Calculated properties

CsMnVF6 [Imma] by r2SCAN+U -> net magnetization 0.00 μ_B/atom
molybdenum(III) fluoride [P-62c] by DFT-r2SCAN -> net magnetization 0.00 μ_B/atom
Fe2TiO4 [C2/m] by r2SCAN+U -> net magnetization 0.00 μ_B/atom; vs lab value: Fe2TiO4 (ulvöspinel, Fd-3m): saturation moment per atom = 0.029 μB (in a saturating field, approximate; weak net moment of a nominal antiferromagnet)
KAs2Te [C2/m] by r2SCAN+rVV10 -> net magnetization 0.00 μ_B/atom
NaNiBO3 [C2/c] by r2SCAN+U -> net magnetization 0.00 μ_B/atom
NaGdRhH6 [F-43m] by DFT-r2SCAN (remark: the magnetic order is undecided) -> net magnetization 0.00 μ_B/atom
silver tetrachloroaurate [P4/mbm] by rev-vdW-DF2 -> net magnetization 0.00 μ_B/atom
KInSn2S6 [P1] by r2SCAN+rVV10 -> net magnetization 0.00 μ_B/atom
RbF3 [I4/mcm] by PBE0 -> net magnetization 0.00 μ_B/atom
La2Os2Be2I [I4/mmm] by r2SCAN+rVV10 -> net magnetization 0.00 μ_B/atom
NaRu4P4 [P4/nmm] by r2SCAN+rVV10 -> net magnetization 0.00 μ_B/atom
CsFeSbBr6 [P-1] by r2SCAN+rVV10 (remark: the magnetic order is undecided) -> net magnetization 0.44 μ_B/atom